[r²SCAN+rVV10] CdYb2Sb2 [Cmc21]: calculated band gap = 0.00 eV
[r²SCAN] MoHf3C4 [R-3m]: energy of formation = -0.80 eV per atom
[r²SCAN] ZrThB4 [P6/mmm]: phonon-limited resistivity at 300 K along the best direction in r2SCAN = 7.98 μΩ cm, ratio of the highest to the lowest resistivity by direction in r2SCAN = 1.09, phonon-limited resistivity at 77 K by Ziman's formula in r2SCAN = 0.69 μΩ cm, rise of the phonon-limited resistivity with temperature at 300 K in r2SCAN = 0.482 % per K, Drude lifetime of the electrons at 300 K in r2SCAN = 51.5 fs, plasma energy in r2SCAN = 3.40 eV
[GGA-PBEsol] Nd2ThN3 [I4/mmm]: density = 9.32 g/cm³, states at Fermi level = 0.23 per eV per atom
[DD-r²SCANH with spin-orbit coupling] Pb3O(BO3)F [Pbcm]: calculated band gap = 3.80 eV
[r²SCAN] Zr2NaN3 [C2/m]: shear modulus = 132 GPa, Young's modulus = 316 GPa
[HSE06+D3] NH4GaH3Br [P63mc]: volume = 13.8 Å³ per atom
[a learned potential, on a structure that the potential relaxed and DFT didn't] Be3PtIr3Tc2 [I4mm]: volume by a learned potential, on a structure that it relaxed and DFT didn't = 11.92 Å³ per atom, formation energy by a learned potential, on a structure that it relaxed and DFT didn't = -0.486 eV per atom, energy above rivals by a learned potential, on a structure that it relaxed and DFT didn't = 44 meV per atom
[r²SCAN, from the optical spectrum] LiMgIn5 [P4/mmm]: plasma energy of the free electrons = 7.58 eV
[r²SCAN] Mg6PdCu2 [I4/mmm]: energy of formation = -0.20 eV per atom
[GGA-PBEsol] Sr2Ba [I4/mmm]: logarithmic mean energy of the phonons that couple = 4.9 meV, product of λ and the phonons' mean square energy = 8 meV²
[a learned potential, harmonic, on a structure that the potential relaxed and DFT didn't] Ga2Ir2RuLa [Cmmm]: lowest optical phonon at Γ (negative if imaginary) by a learned potential = -40 cm⁻¹, highest phonon at Γ without the LO shift by a learned potential = 289 cm⁻¹, lowest phonon among the waves that double the cell (negative if imaginary) by a learned potential = -14 cm⁻¹, most imaginary phonon (negative, or 0 if there is none) by a learned potential = -40 cm⁻¹, top of the phonon spectrum by a learned potential = 311 cm⁻¹
[r²SCAN, for the best-conducting or the mean polarisation] PdY5Te4 [I4/m] (remark: above a zero of ε1 at 1.52 eV that is too damped to count): energy of the lowest plasmon for the best-conducting or the mean polarisation = 15.67 eV
[GGA-PBEsol] SnTi3C [Pm-3m]: density = 6.17 g/cm³, states at Fermi level = 0.88 per eV per atom
[r²SCAN] NdLi3Sb2 [P-3m1] (remark: 4f moments left out): net moment = 0.00 μB per atom
[GGA-PBEsol] Al5Pt3Si [Imm2]: density = 8.23 g/cm³, states at Fermi level = 0.38 per eV per atom
[r²SCAN] Pt5Y [P6/mmm]: volume = 18.2 Å³ per atom
[HSE] Sn2ZnSrO6 [R3]: energy of formation = -1.85 eV per atom
[r²SCAN with independent particles and HSE06's gap, at 589 nm] GeNb2O6 [Cc]: birefringence at 589 nm, if that lies below the direct gap = 0.215, refractive index at 589 nm, if that lies below the direct gap = 2.52
[r²SCAN+rVV10] Cu4KS3 [P4/mmm]: net moment = 0.00 μB per atom
[GGA-PBEsol] Pt4Tc3B2 [R-3m]: density = 15.87 g/cm³, states at Fermi level = 1.03 per eV per atom
[r²SCAN] K3NaCr2O8 [P-3m1]: electronic permittivity = 2.71, lowest optical vibration = 35 cm⁻¹, highest vibration at Γ, with the longitudinal shift = 1030 cm⁻¹, polar coupling factor 1/ε∞ − 1/ε0 = 0.252
[r²SCAN] Mg2SrTeO6 [C2/m]: net moment = 0.00 μB per atom
[r²SCAN+rVV10] ULi4O5 [I4/m]: lowest optical vibration = 189 cm⁻¹, highest vibration at Γ, with the longitudinal shift = 773 cm⁻¹, total width of the hyperbolic ranges = 346 cm⁻¹, lowest polar vibration = 189 cm⁻¹